With HSE06 + spin-orbit coupling, we obtain for holes in AgNb3O8 [Ibam] a S (900 K, doping 1e+18 cm⁻³) of 820 uV/K, a S (900 K, doping 1e+19 cm⁻³) of 622 uV/K, a S (900 K, doping 1e+20 cm⁻³) of 423 uV/K and a S (900 K, doping 1e+21 cm⁻³) of 223 uV/K. Calculations on the Y 3d5/2 core level of orthorhombic LaYO3 [Pnma] with HSE06 yield a core-level binding energy referenced to the VBM of 152.54 eV. Calculations on Sr2ZnGe2OS6 [P-421m] (at 600 K) with r2SCAN yield a Λ$_{median}$ of heat-carrying phonons of 21 nm, a median speed of heat-carrying phonons of 2.4 km/s and a median relaxation time τ of the heat carriers of 7.8 ps. With r2SCAN, we obtain for MgGaN [P4/nmm] a mean force-constant self-term for Mg of 126 N/m, a mean force-constant self-term for Ga of 162 N/m and a mean force-constant self-term for N of 207 N/m. Calculations on Sr2Mn2O5 [Pbam] with r2SCAN+U and HSE06 yield a highest polar longitudinal optical phonon frequency of 768 cm⁻¹. Calculations on conduction electrons in KY(BH$_{4}$)$_{4}$ [No. 63] with HSE06 + spin-orbit coupling yield a S (900 K, doping 1e+18 cm⁻³) of -715 uV/K, a S (900 K, doping 1e+19 cm⁻³) of -517 uV/K, a S (900 K, doping 1e+20 cm⁻³) of -320 uV/K and a S (900 K, doping 1e+21 cm⁻³) of -131 uV/K. With r2SCAN, we obtain for RbNaO [No. 129] a Rb-projected mean phonon frequency of 82 cm⁻¹, a Na-projected mean phonon frequency of 214 cm⁻¹ and an O-projected mean phonon frequency of 253 cm⁻¹. With HSE06 + spin-orbit coupling, we obtain for CdAsP [No. 24] a S$_{a}$ (undoped, 600 K) of -530 uV/K, a S$_{a}$ (undoped, 900 K) of -370 uV/K, an undoped b-axis Seebeck coefficient at 600 K of 18 uV/K, an undoped b-axis Seebeck coefficient at 900 K of -79 uV/K, a Seebeck coefficient S$_{c}$ of the undoped material at 600 K of -181 uV/K and a Seebeck coefficient S$_{c}$ of the undoped material at 900 K of -154 uV/K. With HSE06 + spin-orbit coupling, we obtain for mobile holes (h⁺) in K$_{3}$ZnH$_{5}$ [No. 140] a (PF/τ)_max (300 K) of 8.1 ×10¹⁰ W/(m K² s), a (PF/τ)_max (600 K) of 13 ×10¹⁰ W/(m K² s) and a (PF/τ)_max (900 K) of 14 ×10¹⁰ W/(m K² s). With r2SCAN, we obtain for CF-type CaAl$_{2}$O$_{4}$ an electron–LO-phonon coupling constant α$_{e}$ of 2.58, a polaron binding energy E$_{pol}$ (electron) of 251 meV, an effective mass of the electron polaron of 1.7 m₀, a Fröhlich polaron coupling constant for holes of 4.26, a binding energy E$_{pol}$ of a hole polaron of 427 meV and an average LO phonon energy of 94 meV. With HSE06 + spin-orbit coupling, we obtain for holes in LiBeN [P21/c] a (PF/τ)_max (300 K) of 12 ×10¹⁰ W/(m K² s), a (PF/τ)_max (600 K) of 27 ×10¹⁰ W/(m K² s) and a (PF/τ)_max (900 K) of 42 ×10¹⁰ W/(m K² s). With HSE06 + spin-orbit coupling, we obtain for mobile holes (h⁺) in RbAg$_{3}$S$_{2}$ [No. 12] a S (600 K, doping 1e+18 cm⁻³) of 652 uV/K, a S (600 K, doping 1e+19 cm⁻³) of 454 uV/K, a S (600 K, doping 1e+20 cm⁻³) of 260 uV/K and a S (600 K, doping 1e+21 cm⁻³) of 94 uV/K. Calculations on La4Pb3 [I-43d] with r2SCAN (remark: without LO-TO splitting) yield an ω$_{max}$(Γ) of 116 cm⁻¹. Calculations on electrons in MnAlSi [I4mm] with HSE06 + spin-orbit coupling yield a S (600 K, doping 1e+18 cm⁻³) of -731 uV/K, a S (600 K, doping 1e+19 cm⁻³) of -533 uV/K, a S (600 K, doping 1e+20 cm⁻³) of -339 uV/K and a S (600 K, doping 1e+21 cm⁻³) of -166 uV/K. Calculations on M-type LuTaO$_{4}$ [No. 15] with r2SCAN yield a square root of the per-axis mean-square displacement (MSD) of Lu at 298 K of 0.063 angstrom, a square root of the per-axis mean-square displacement (MSD) of Ta at 298 K of 0.057 angstrom and a square root of the per-axis mean-square displacement (MSD) of O at 298 K of 0.076 angstrom. Calculations on ZnAs2 [P21/c] (at 600 K) with r2SCAN yield a Λ$_{median}$ of heat-carrying phonons of 87 nm, a median speed of heat-carrying phonons of 2.3 km/s and a median relaxation time τ of the heat carriers of 33 ps.